Mg₂GeSiN₄ (space group No. 31)
functional: DFT (r2SCAN)
remark: signs depend on the cell's orientation
piezoelectric stress coefficient (e15): 0.45 C/m²
piezoelectric stress coefficient (e24): 0.29 C/m²
piezoelectric stress coefficient (e31): 0.48 C/m²
piezoelectric stress coefficient (e32): 0.74 C/m²
piezoelectric stress coefficient (e33): -1.30 C/m²